Computed values

Crystal, Case, Functional, Remark, Result
amorphous Si3N4 with 4.3 NH2 and 4.3 NH per nm², "reaction Hf(NMe2)4 → HfC8H24N4* (in which the surface's N-Si bond parts; Hf(NMe2)4 = tetrakis(dimethylamido)hafnium), 1.16 nm² cell", r2SCAN+rVV10, one patch of a glass that a learned potential made; the slab has a lower form, d_TS(N–Si) of the bond formed in the reaction 2.48 Å; N–Si separation at the saddle point for the bond that breaks 2.26 Å; lower bound on the magnitude of the imaginary vibrational frequency at the transition state 215 cm-1
"aniline adsorbed on 4H-SiC(0001), with one H on each top Si atom", "coverage 1.02 per nm², intact", rev-vdW-DF2//r2SCAN+rVV10, not checked against measurements, E_ad (negative values indicate attraction to the surface) -0.43 eV